Formula, Symmetry, System, Method, Remark, Result, measured
Ta2Cu3Ni3, P-6m2, -, r²SCAN, -, volume per atom 12.6 Å^3/atom, -
SrIrO3, Cmcm, -, OFR2, doubtful: it includes the strain energy of another functional's geometry, formation energy per atom -1.75 eV atom⁻¹, -
ReSSe, F-43m, -, PET-MAD-S 1.6 (machine-learned potential), -, modulus of rigidity (Hill average) 52.69 GPa; isotropic Young's modulus in the Voigt–Reuss–Hill (VRH) scheme 133.6 GPa; elastic stiffness constant C11 151.3 GPa; elastic stiffness constant C12 67.91 GPa; elastic stiffness constant C44 61.62 GPa; ω_max(Γ) of the simulation cell 433.5 cm-1, -
Ag2CuNiIn4, P-6m2, "SL with (m, n) = (1, 1)", MACE-MPA-0 (machine-learned potential), -, volume per atom 19.5 Å^3/atom, -
PdNiGe, P4/nmm, -, PBEsol, -, volume per atom 13.3 Å^3/atom, -
Ti3Ag, Pm-3n, -, AM05, -, computed band gap 0.00 eV, -
TaRuCoPt, Pmmm, -, OFR2, doubtful: it includes the strain energy of another functional's geometry, formation energy per atom -0.43 eV atom⁻¹, -
MnPtNi6, P4/mmm, "SL with (m, n) = (2, 2)", r²SCAN, -, mean density of states in a window of roughly ±0.4 eV centred on EF 0.835 states/eV per atom; spin polarization near the Fermi level -56.26 %; maximum spin magnetic moment on a single atom 3.665 μB; atomic orbital magnetic moment (most magnetic element) 0.013 μB, -
Nb4Co4InGa, P4/m, "SL with (m, n) = (1, 1)", PBEsol, -, formation energy per atom -0.23 eV atom⁻¹, -
ruthenium(IV) oxide, P42/mnm, -, vdW-DF-cx, doubtful: it includes the strain energy of another functional's geometry, formation energy per atom -1.17 eV atom⁻¹, "formation enthalpy = -305 kJ/mol (tetragonal, 298 K)"
TiNi2SiGe, P4/mmm, "SL with (m, n) = (2, 2)", r²SCAN-L, doubtful: it includes the strain energy of another functional's geometry, formation energy per atom -0.44 eV atom⁻¹, -
Na4SiGeO6, Cm, "SL with (m, n) = (1, 1)", LDA, -, volume per atom 12.8 Å^3/atom, -